Simulation summary

r2SCAN+rVV10 run on Y8GeBi3Te4 (R-3m) finished: unscreened Drude plasma energy = 3.87 eV, energy of the lowest-lying plasmon = 1.09 eV, width of the transparent window on the high-energy side of the plasmon = 0.00 eV, percentage of solar radiation absorbed by an opaque slab = 62 %, daylight transmission at 10 nm thickness = 40 %, energy width ΔE of the hyperbolic window = 0.00 eV
r²SCAN run on Ti3NbC2As2 (P3m1) finished: unscreened Drude plasma energy = 3.07 eV, energy of the lowest-lying plasmon = 20.86 eV, percentage of solar radiation absorbed by an opaque slab = 47 %, daylight transmission at 10 nm thickness = 26 %, energy width ΔE of the hyperbolic window = 0.00 eV, average interband dielectric loss factor ε″ over the 800–2500 nm band = 33
r²SCAN run on Pr2WC2 (P42/mnm) finished: unscreened Drude plasma energy = 2.38 eV, lowest bare plasma energy over all polarisations = 1.48 eV, percentage of solar radiation absorbed by an opaque slab = 49 %, daylight transmission at 10 nm thickness = 31 %, average interband dielectric loss factor ε″ over the 800–2500 nm band = 32
r²SCAN run on La3PtCu2In3 (P-62m) finished: unscreened Drude plasma energy = 2.89 eV, lowest bare plasma energy over all polarisations = 2.61 eV, energy of the lowest-lying plasmon = 11.98 eV, percentage of solar radiation absorbed by an opaque slab = 44 %, daylight transmission at 10 nm thickness = 21 %, energy width ΔE of the hyperbolic window = 0.00 eV
r²SCAN run on Sr2RhAg2 (C2/m) finished: unscreened Drude plasma energy = 3.00 eV, lowest bare plasma energy over all polarisations = 2.39 eV, energy of the lowest-lying plasmon = 7.35 eV, localized surface plasmon resonance quality factor −ε1/ε2 at 633 nm = 0.08, percentage of solar radiation absorbed by an opaque slab = 47 %, daylight transmission at 10 nm thickness = 35 %
r²SCAN run on Hf3Zr3AlSb2 (P-62m) finished: unscreened Drude plasma energy = 1.86 eV, lowest bare plasma energy over all polarisations = 1.26 eV, energy of the lowest-lying plasmon = 16.97 eV, localized surface plasmon resonance quality factor −ε1/ε2 at 633 nm = 0.02, percentage of solar radiation absorbed by an opaque slab = 46 %, daylight transmission at 10 nm thickness = 24 %
r²SCAN run on LaCu4Zn (F-43m) finished: unscreened Drude plasma energy = 4.22 eV, energy of the lowest-lying plasmon = 11.97 eV, localized surface plasmon resonance quality factor −ε1/ε2 at 633 nm = 0.11, percentage of solar radiation absorbed by an opaque slab = 40 %, daylight transmission at 10 nm thickness = 19 %, average interband dielectric loss factor ε″ over the 800–2500 nm band = 33
r²SCAN run on YNiSi3 (Cmmm) finished: unscreened Drude plasma energy = 4.19 eV, lowest bare plasma energy over all polarisations = 2.59 eV, energy of the lowest-lying plasmon = 17.36 eV, percentage of solar radiation absorbed by an opaque slab = 47 %, daylight transmission at 10 nm thickness = 22 %, energy width ΔE of the hyperbolic window = 0.00 eV
r²SCAN run on ordered V2W0.5Mo2.5 (P4/mmm) finished: unscreened Drude plasma energy = 7.27 eV, lowest bare plasma energy over all polarisations = 6.78 eV, energy of the lowest-lying plasmon = 11.11 eV, localized surface plasmon resonance quality factor −ε1/ε2 at 633 nm = 0.06, percentage of solar radiation absorbed by an opaque slab = 34 %, daylight transmission at 10 nm thickness = 15 %
r²SCAN run on Mg5PdAg4 (P4/mmm) finished: unscreened Drude plasma energy = 7.94 eV, lowest bare plasma energy over all polarisations = 7.62 eV, energy of the lowest-lying plasmon = 7.94 eV, localized surface plasmon resonance quality factor −ε1/ε2 at 633 nm = 1.2, percentage of solar radiation absorbed by an opaque slab = 17 %, daylight transmission at 10 nm thickness = 30 %
r²SCAN run on CaNi2SiAs (I4mm) finished: unscreened Drude plasma energy = 4.44 eV, lowest bare plasma energy over all polarisations = 4.18 eV, energy of the lowest-lying plasmon = 1.97 eV, width of the transparent window on the high-energy side of the plasmon = 0.00 eV, percentage of solar radiation absorbed by an opaque slab = 47 %, daylight transmission at 10 nm thickness = 42 %
r²SCAN run on NbV2Ru3 (P4/mmm) finished: unscreened Drude plasma energy = 4.35 eV, lowest bare plasma energy over all polarisations = 2.32 eV, energy of the lowest-lying plasmon = 10.63 eV, percentage of solar radiation absorbed by an opaque slab = 36 %, daylight transmission at 10 nm thickness = 9 %, energy width ΔE of the hyperbolic window = 0.00 eV
r²SCAN run on MgRh2Si (Fm-3m) finished: unscreened Drude plasma energy = 4.67 eV, energy of the lowest-lying plasmon = 19.63 eV, percentage of solar radiation absorbed by an opaque slab = 49 %, daylight transmission at 10 nm thickness = 31 %, average interband dielectric loss factor ε″ over the 800–2500 nm band = 20
r²SCAN run on Ca2MgPt2 (Immm) finished: unscreened Drude plasma energy = 5.01 eV, lowest bare plasma energy over all polarisations = 4.16 eV, energy of the lowest-lying plasmon = 8.72 eV, localized surface plasmon resonance quality factor −ε1/ε2 at 633 nm = 0.28, percentage of solar radiation absorbed by an opaque slab = 44 %, daylight transmission at 10 nm thickness = 43 %
r²SCAN run on Rh6IrAl (P4/mmm) finished: unscreened Drude plasma energy = 5.22 eV, lowest bare plasma energy over all polarisations = 3.77 eV, energy of the lowest-lying plasmon = 22.84 eV, localized surface plasmon resonance quality factor −ε1/ε2 at 633 nm = 0.79, percentage of solar radiation absorbed by an opaque slab = 24 %, daylight transmission at 10 nm thickness = 11 %
r2SCAN+rVV10 run on BaPtCuBi2 (P21/m) finished: unscreened Drude plasma energy = 3.61 eV, lowest bare plasma energy over all polarisations = 2.63 eV, energy of the lowest-lying plasmon = 11.52 eV, percentage of solar radiation absorbed by an opaque slab = 48 %, daylight transmission at 10 nm thickness = 34 %, energy width ΔE of the hyperbolic window = 0.00 eV
r²SCAN run on Y3ZnGa3Ge2 (P-62m) finished: unscreened Drude plasma energy = 2.90 eV, energy of the lowest-lying plasmon = 14.68 eV, percentage of solar radiation absorbed by an opaque slab = 41 %, daylight transmission at 10 nm thickness = 17 %, energy width ΔE of the hyperbolic window = 0.00 eV, average interband dielectric loss factor ε″ over the 800–2500 nm band = 38
r²SCAN run on La2PdCu3As4 (P-4m2) finished: unscreened Drude plasma energy = 4.05 eV, lowest bare plasma energy over all polarisations = 2.07 eV, energy of the lowest-lying plasmon = 14.69 eV, percentage of solar radiation absorbed by an opaque slab = 47 %, daylight transmission at 10 nm thickness = 23 %, energy width ΔE of the hyperbolic window = 0.00 eV
r²SCAN run on La8Mg (I4/mmm) finished: unscreened Drude plasma energy = 3.21 eV, lowest bare plasma energy over all polarisations = 2.97 eV, energy of the lowest-lying plasmon = 9.43 eV, localized surface plasmon resonance quality factor −ε1/ε2 at 633 nm = 0.84, percentage of solar radiation absorbed by an opaque slab = 26 %, daylight transmission at 10 nm thickness = 21 %
r²SCAN run on La2NiSiN (P21/m) finished: unscreened Drude plasma energy = 2.28 eV, lowest bare plasma energy over all polarisations = 1.22 eV, energy of the lowest-lying plasmon = 12.74 eV, percentage of solar radiation absorbed by an opaque slab = 56 %, daylight transmission at 10 nm thickness = 39 %, energy width ΔE of the hyperbolic window = 0.00 eV
r²SCAN run on NiRhCu4 (P4/mmm) finished: unscreened Drude plasma energy = 6.05 eV, lowest bare plasma energy over all polarisations = 5.24 eV, localized surface plasmon resonance quality factor −ε1/ε2 at 633 nm = 0.59, percentage of solar radiation absorbed by an opaque slab = 30 %, daylight transmission at 10 nm thickness = 24 %, energy width ΔE of the hyperbolic window = 0.00 eV
r²SCAN run on TaPt8Zn2 (C2/m) finished: unscreened Drude plasma energy = 3.11 eV, lowest bare plasma energy over all polarisations = 2.84 eV, percentage of solar radiation absorbed by an opaque slab = 38 %, daylight transmission at 10 nm thickness = 16 %, energy width ΔE of the hyperbolic window = 0.00 eV, average interband dielectric loss factor ε″ over the 800–2500 nm band = 51
r²SCAN run on Sr4Mg3Rh2 (C2/m) finished: unscreened Drude plasma energy = 3.05 eV, lowest bare plasma energy over all polarisations = 2.49 eV, energy of the lowest-lying plasmon = 7.14 eV, localized surface plasmon resonance quality factor −ε1/ε2 at 633 nm = 0.52, percentage of solar radiation absorbed by an opaque slab = 41 %, daylight transmission at 10 nm thickness = 43 %
r²SCAN run on Ca2MgAu3Zn4 (P-4m2) finished: unscreened Drude plasma energy = 5.55 eV, lowest bare plasma energy over all polarisations = 4.54 eV, energy of the lowest-lying plasmon = 9.42 eV, localized surface plasmon resonance quality factor −ε1/ε2 at 633 nm = 1.5, percentage of solar radiation absorbed by an opaque slab = 23 %, daylight transmission at 10 nm thickness = 36 %